DFT results

1. BiCo2O6 (P-31m): DFT (PBEsol) shear modulus μ 77 GPa, Young's modulus (Y) 194 GPa
2. HfCu4Te4 (R3m): r2SCAN+rVV10 B0 48 GPa
3. Pd5Al3 (I4/mmm), (100) surface: DFT (r2SCAN) surface energy γ 1.51 J m-2
4. MgGaAl (I41/amd): DFT (r2SCAN) density 3.76 g/cc, decomposition energy ΔEd (compound minus competing phases) 77 meV atom⁻¹, cohesive energy per atom 2.76 eV atom⁻¹, total DOS at the Fermi energy 0.38 per eV per atom